interface between SiO₂ and Si(001), Si dangling bond (backed by three Si, a model of the Pb1 centre) with B in place of the Si near the interface, Si side of interface 2, d = 0.7 Å / HSE06 hybrid DFT (remark: one site in one model; not checked against measurements) / passivation reaction energy (negative if exothermic) exchanging atoms with α-rhombohedral B and Si (Fermi level at mid-gap of Si): 0.50 eV
Si dangling bond (backed by two Ge and one O) with B in place of the Si near the interface of HfO2/SiO2 on Si0.75Ge0.25(001) strained to Si, interface 4: lower (001) face of Si₀.₇₅Ge₀.₂₅ abutting SiO₂, 0.4 Å into Si₀.₇₅Ge₀.₂₅ / HSE06 hybrid DFT (remark: one site in one model; not checked against measurements) / passivation reaction energy (negative if exothermic) exchanging atoms with α-rhombohedral B and Si (Fermi level at mid-gap of Si0.75Ge0.25): -0.40 eV
a Si dangling bond (backed by two Si and one O) with B in place of the Si near the interface of HfO2/SiO2 on Si(001), 0.6 Å into the Si from interface 1, the upper (001) face of Si against SiO2 / r2SCAN meta-GGA (remark: one site in one model; not checked against measurements) / passivation reaction energy (negative if exothermic) exchanging atoms with α-rhombohedral B and Si (Fermi level at mid-gap of Si): -0.28 eV
SiO2 on Si0.5Ge0.5(001) strained to Si, Si dangling bond (backed by two Si and one Ge, a centre of the Pb family) with B in place of the Si near the interface, 0.9 Å into the Si0.5Ge0.5 from interface 1 / HSE06 hybrid DFT (remark: one site in one model; not checked against measurements) / passivation reaction energy (negative if exothermic) exchanging atoms with α-rhombohedral B and Si (Fermi level at mid-gap of Si0.5Ge0.5): 0.06 eV
three-coordinate B bonded to three Si atoms in place of a dangling-bond Si near the HfO₂/Si(001) boundary, 0.6 Å below the upper HfO₂/Si(001) interface (interface 1), in the Si / r2SCAN meta-GGA (remark: one site in one model; not checked against measurements) / passivation reaction energy (negative if exothermic) exchanging atoms with α-rhombohedral B and Si (Fermi level at mid-gap of Si): 0.63 eV